Computed values

r2SCAN run on Ni2In-type dimagnesium germanide finished: magnetic moment = 0.00 Bohr magnetons per atom